First-principles data

Calculations on the reaction SnH4(g) → SnH3* + H* (dissociative adsorption) at two bonded surface atoms (bare Ge and bare Ge) on otherwise H-terminated Ge(110) (surface cell area 1.36 nm²) with r2SCAN+rVV10 yield a d(Sn–Ge) at the TS (bond formed) of 3.11 Å, a d(H–Ge) at the TS (bond formed) of 1.66 Å, a TS bond length of the Sn–H bond that is cleaved of 2.02 Å and a lower bound on the TS imaginary frequency of 126 1/cm.